Calculated properties

Task: estimate the LDA on r2SCAN+rVV10 geometries result for a freestanding (011)-oriented Hf₀.₅Zr₀.₅O₂ thin film 8 cation layers thick, cut from the ferroelectric orthorhombic Pca2_1 phase (polar axis along c, alternating Hf/Zr layers, 3 extra O per 37 Å² on each face, bound as peroxide) (remark: not checked against measurements).
Answer: ΔE_bulk of the parent phase relative to the m-phase (P21/c) 43.3 meV per cation and vacuum level on the side the polarization points toward minus that on the opposite side -1.06 eV

Q: What does one-shot HSE06 on r2SCAN+rVV10 orbitals and geometries give for a freestanding (111)-oriented HfO₂ thin film 3 cation layers thick, cut from the ferroelectric orthorhombic Pca2_1 phase (c as the polar axis, 4 O removed from each side per 45 Å² cell, 2 F added for every O removed) (remark: not checked against measurements)?
A: The ΔE_bulk of the parent phase relative to the m-phase (P21/c) is 71.9 meV per cation.